## ordered Ge₀.₅Si₀.₅O₂ (001) (space group #4), thickness t = 14.0 Å
GGA-PBEsol results
mean NN distance: 1.660 Å
film thickness (nucleus to nucleus): 13.61 Å
minimum atomic pair distance r_min: 1.630 Å

## hafnium(IV) carbide (space group #71)
PET-OMat-S (machine-learned potential) results
volume per atom: 12.5 Å3/atom

## ordered MgSn₀.₅Si₀.₅O₃ (space group #146), boron substituting for silicon (B_Si), 1 of 4 replaced
GGA-PBEsol results
calculated largest gap near EF: 3.151 eV
calculated gap between the highest occupied and lowest unoccupied levels: 0.000 eV

## Ag (space group Fm-3m), neutral O interstitial, 27-atom cell, from the pure elements
MACE-MPA-0 (machine-learned potential) results
defect formation enthalpy ΔHf: 0.28 eV

## tungsten mononitride (space group #186), oxygen substituting for nitrogen (O_N), 1 of 18 replaced
r²SCAN results
mean density of states in a window of roughly ±0.4 eV centred on EF: 0.607 states/eV per atom

## MgCdZnS₂O (space group #36)
PBE+D3 results
remark: doubtful: it includes the strain energy of another functional's geometry
energy of mixing ΔE_mix (reference states: MgCdZnO₃ and MgCdZnS₃, both in space group Cmc21): 3.451 meV atom⁻¹

## BiSbTe3 (space group P2/m), sheet, 2 layers
HSE06@PBE results
VBM depth below vacuum: 4.87 eV

## Hf2TaNbN4 (space group P3m1), W substituting for Ta, 1 in 4
GGA-PBE results
mean density of states in a window of roughly ±0.4 eV centred on EF: 0.257 states/eV per atom

## Zr3HfSe8 (space group Pmm2), sheet, 2 layers
PET-OMat-S+D3(BJ) (machine-learned potential) results
energy of cleavage: 0.37 J/m2

## BeAlB, (110) film, about 9 Å thick, with Tl for the outermost Al
GGA-PBEsol results
remark: doubtful
mean density of states in a window of roughly ±0.2 eV centred on EF: 0.332 states/eV per atom

## ordered Mg₀.₅Cd₀.₅SnP₂ (space group #82), indium substituting for cadmium (In_Cd), 1 of 4 replaced
GGA-PBEsol results
lattice parameter a: 5.913 Å
unit-cell edge length c: 11.53 Å
⟨d⟩ from the doped site to its 4 NNs: 2.563 Å
relative change in mean atomic volume: 1.018 %

## NiAl₇ (space group #2), neutral missing nickel atom (v_Ni), supercell of 32 atoms
GGA-PBEsol results
mean density of states in a window of roughly ±0.4 eV centred on EF: 0.402 states/eV per atom

## Fe₂Ni (0001) (space group #164), thickness t = 12.1 Å
GGA-PBEsol results
surface energy γ: 2.57 J/m2

## orthorhombic molybdenum digermanide (001), thickness t = 8.5 Å
PW91 results
work function: 3.73 eV

## trigonal tellurium (0001), thickness t = 5.9 Å
GGA-PBEsol results
electron affinity χ: 5.25 eV
experimental value: Te (P3121): electron affinity 4.44 eV (298 K)

## TaW2ReSe8 (space group Pmm2), Cr substituting for W (site 1 of 2), 1 in 4
PBE+D3(BJ) results
energy of substitution: 0.25 eV